- monoclinic LiInSi₂O₆ in C2/c, (001)-oriented surface, film thickness 7.6 Å: r2SCAN meta-GGA average nearest-neighbor distance 1.685 Å, vertical distance between the film's topmost and bottommost nuclei 7.090 Å, minimum nearest-neighbour distance 1.549 Å